Simulation summary

compound	symmetry	theory	result
Cd3CeAs3	Cmcm, orthorhombic	r2SCAN+rVV10	mean Bader atomic volume of cerium 21.7 Å3; mean Bader atomic volume of cadmium 22.6 Å3; mean Bader atomic volume of arsenic 30.0 Å3
VZrSi2O7	C2, monoclinic	HSE	computed electronic band gap 3.07 eV
Zn2RbP3O10	C2/c, monoclinic	r2SCAN shifted to the HSE06 gap	direct absorption onset at α = 1 μm⁻¹ 7.03 eV; computed optical absorption onset relative to Eg 0.72 eV; direct absorption onset at α = 10 μm⁻¹ 8.02 eV; direct contribution to the absorption coefficient at 589 nm 0.00 per μm; ideal solar conversion efficiency of a 0.5 micron thick PV cell without phonon-assisted absorption 0.0 %
CoCa2BaF8	P2/m, monoclinic	r2SCAN+U	magnitude of CQ(Ca) 1.33 MHz; maximum calcium nuclear quadrupole resonance (NQR) frequency 0.266 MHz; main component Vzz of the EFG tensor at Co 6.15 ×10²¹ V/m²; quadrupole asymmetry parameter for cobalt 0.11; magnitude of CQ(Co) 62.4 MHz; maximum cobalt nuclear quadrupole resonance (NQR) frequency 13.4 MHz
AuAg2Pt	R-3m, rhombohedral	r²SCAN	nearest-neighbour spacing d(Ag–Ag) 2.84 Å; nearest-neighbour spacing d(Au–Au) 2.84 Å; nearest-neighbour spacing d(Pt–Pt) 2.84 Å
Sc3Cu2RbTe6	C2/m, monoclinic	r2SCAN with spin–orbit coupling	VB spin splitting 0.00 meV; spin-splitting parameter α of the valence band 0.00 eV Å; energy separation of the spin-split conduction bands 0.00 meV; SOC-induced spin-splitting parameter α (conduction band) 0.00 eV Å
YSb2	C2/m	r2SCAN+rVV10	R(450 nm) 44 %; R(550 nm) 42 %; R(633 nm) 46 %; R(650 nm) 47 %
RhCoTa4	P4/mcc, tetragonal	r²SCAN	ρλ product along the least favorable axis 19.3 ×10⁻¹⁶ Ω m²
InCu2Ca5	I4/mcm, tetragonal	r²SCAN	ε2 at 0.5 eV excluding the intraband (Drude) term 73; ε2 at 0.75 eV excluding the intraband (Drude) term 41; ε2 at 1 eV excluding the intraband (Drude) term 35; ε2 at 1.25 eV excluding the intraband (Drude) term 27; ε2 at 1.5 eV excluding the intraband (Drude) term 18; ε2 at 2 eV excluding the intraband (Drude) term 9.9
PaMn3Se6	R3, rhombohedral	r²SCAN	nearest-neighbour Mn–Se distance 2.61 Å; nearest-neighbour Pa–Se distance 2.78 Å
ZnIrNi6	P4/mmm, tetragonal	r²SCAN	volume-normalized absorption cross section of a small nanosphere in water (400–700 nm) 13 μm²/μm³; volume-normalized absorption cross section of a small nanosphere in water (700–1350 nm) 2.9 μm²/μm³
VCrCsCl6	P312, trigonal	r2SCAN+U+rVV10	μ0M 0.26 T
In2ZnSr2	Amm2, orthorhombic	r²SCAN	R(450 nm) 47 %; R(550 nm) 48 %; R(633 nm) 59 %; R(650 nm) 60 %
Zn3CuNi2	P4/mmm, tetragonal	r²SCAN	CIE 1976 lightness 81; CIELAB red-green coordinate a* 1; b* value 17; C* 17
ThZn2	P6/mmm	r²SCAN	R(450 nm) 69 %; R(550 nm) 71 %; R(633 nm) 69 %; R(650 nm) 68 %
Mg2NaRbBr6	C2/c, monoclinic	r2SCAN+rVV10	heat of formation -1.70 eV per atom